cuprite (Cu2O) by Meep, on r2SCAN with the gap of HSE06 => wire-grid polarisation extinction ratio for 193 nm light 14.2 dB, wire-grid polarizer transmittance at 193 nm 26 %
Sc2Cu2In in P4/mbm, tetragonal by r2SCAN, with independent particles => film extinction coefficient at 365 nm 2.08, 365 nm refractive index (RI) of the film 2.12
CaGaAlSe4 in I-4, tetragonal by r2SCAN => enthalpy of formation -1.25 eV atom⁻¹
MgBeSn2P4 in I-4, tetragonal by HSE06 => calculated bandgap 1.89 eV
Li4UO5 in I4/m, tetragonal by Boltzmann equation in r2SCAN => mean phonon Γ/ω (r2SCAN, 300 K) 11.6 %
YPtSn in Pnma, orthorhombic by Ziman's formula (on r2SCAN's electron-phonon coupling, with PBEsol's spin-orbit correction) => (1/ρ)(dρ/dT) of the phonon-limited resistivity at 300 K in r2SCAN with any SOC correction 0.347 % per K
Ti2NbSn in P42/mmc, tetragonal by r2SCAN, for the best-conducting or the mean polarisation (remark: above a zero of ε1 at 2.63 eV that is too damped to count) => ħω_p of the lowest plasmon (most conductive polarisation or polarisation average) 17.43 eV
NaP4N7 in C2/c by Boltzmann equation in r2SCAN => off-diagonal share of the lattice thermal conductivity at 300 K from r2SCAN Boltzmann transport 2.87 %, r2SCAN Boltzmann-transport lattice thermal conductivity anisotropy (highest/lowest direction) at 300 K 2.66, lowest directional κ_L at 300 K (r2SCAN, phonon BTE) 10.91 W/(m·K), mean phonon Γ/ω at 300 K (r2SCAN BTE) 0.83 %, average lattice thermal conductivity at 300 K (r2SCAN) 19.1 W/(m·K)
ZnBeTe2 in I-42d by r2SCAN+rVV10 => G 33 GPa, elastic modulus (E) 83 GPa
TiV2O4 in Fd-3m, cubic by r2SCAN+rVV10 => magnetic moment 0.00 μB/atom
BaYCuTe3 in Cmcm, orthorhombic by DD-RSH-CAM with spin-orbit coupling => calculated difference between the lowest direct and fundamental band gaps (E_dir − E_g) in DD-RSH-CAM 0.39 eV
orthorhombic CaPbO3 by PBE0, of the electrons alone, at long wavelengths => optical anisotropy Δn 0.028, optical index n 2.183
monoclinic Bi3FeMo2O12 by r2SCAN+U => density 7.11 g/cc, signed distance to the hull of all other phases (positive above) -4 meV atom⁻¹; vs expt.: Bi3FeMo2O12 (phase not stated): density 7.16 g/cm³ (monoclinic, Fe and Mo ordered, powder X-ray diffraction)
PtSnTe(211) slab in P213, cubic by r2SCAN (remark: may be polar) => specific surface energy 0.92 J m-2
PrHg6(112) slab in P4/mmm, tetragonal by r2SCAN => electron work function 3.81 eV
Nd5Ir2O12 in C2/m by r2SCAN => density 7.73 g/cc, signed distance to the hull of all other phases (positive above) -20 meV atom⁻¹
BiAlTeCl4 in I-4, tetragonal by AMSET (on r2SCAN's bands) => photodiode electron mobility μ_n 0.2 cm²/(V s), photodiode hole mobility μ_h 0.1 cm²/(V s)
Ga3SiCN3 in P3m1, trigonal by r2SCAN => magnetic moment 0.00 μB/atom
CuMg2InS4 in I-42m, tetragonal by r2SCAN => G 23 GPa, elastic modulus (E) 62 GPa
Sc4MgIn3 in Pmma, orthorhombic by r2SCAN => enthalpy of formation -0.45 eV atom⁻¹
Mg2ZnS3 in Cc by an independent-particle absorption spectrum (r2SCAN, shifted to HSE06's gap) => calculated absorption onset offset E_onset − E_g 0.03 eV, optical anisotropy Δn (589 nm) 0.006, refractive index at 589 nm 2.13
Sr3Nb4O12 in Im-3, (301) surface by r2SCAN => specific surface energy 1.35 J m-2
Sr3Al2O6 in I4/mmm by HSE06 => magnetic moment 0.00 μB/atom
ilmenite-type CuVO3 in R-3, rhombohedral by AMSET without the carriers' screening of phonons (r2SCAN's bands fitted to HSE06's, with spin-orbit coupling) => μ_n at 300 K from AMSET 12 cm²/(V s), (S²σ)_max (n-type, T = 300 K, AMSET) 15.5 μW/(cm K²), n-type Seebeck coefficient S (10¹⁹ cm⁻³, 300 K, AMSET) -503 μV/K, peak dimensionless figure of merit for electron carriers at 300 K with an assumed phonon thermal conductivity κ_ph 0.41, AMSET electron mobility along the second-best axis at 300 K 15 cm²/(V s), polar optical phonon scattering rate of electrons in the pure crystal at 300 K 52.9 per ps